Computed values

3R-CuGaO2, at a pressure of 2.5 GPa / DFT (PBEsol) / volume change -1.496 %
rhombohedral Sb (space group R-3m), at a pressure of 1 GPa / DFT (PBEsol) / volume change -2.181 %
AlB2-type ZrB2 (space group P6/mmm), at a pressure of 2.5 GPa / DFT (PBEsol) / volume change -0.974 %
Hf2Ge (space group I4/mcm), at a pressure of 9 GPa / DFT (PBEsol) / volume change -5.508 %
Ti (space group P6/mmm), at 8 GPa / DFT (PBEsol) / volume change -5.846 %
rhombohedral Al4C3, at a pressure of 15 GPa / DFT (PBEsol) / volume change -7.503 %
PtS (space group P42/mmc), at a pressure of 4 GPa / r2SCAN meta-GGA / volume change -2.740 %
tetragonal LaC2 (space group I4/mmm), at a pressure of 4 GPa / DFT (PBEsol) / volume change -3.663 %